First-principles data

crystal  space group  case  theory  remark  net spin on all the Cr atoms [electrons]  net spin on all the O atoms [electrons]  net spin on all the Sr atoms [electrons]  net spin on all the Ti atoms [electrons]
tetragonal TiSrO3  I4/mcm, #140  titanium-site chromium (Cr_Ti), charge -1, spin 3/2, about C1 symmetry  HSE06  some of the distortion may be the host's own; its structure isn't quite that of the measured centre  2.76  0.16  0.01  0.07